First-principles data

When CHF₃ adsorption on hydroxylated hexagonal La₂O₃(0001), OH coverage 10.0 nm⁻² (coverage 0.83 per nm², intact) is calculated with r²SCAN+rVV10 (remark: one of several forms of this termination; the surface is metastable, as it has a lower form), the shortest H_ads–La_surf bond distance is 3.02 Å, the maximum change in C–F bond length upon adsorption is 0.012 Å and the maximum change in C–H bond length upon adsorption is -0.001 Å.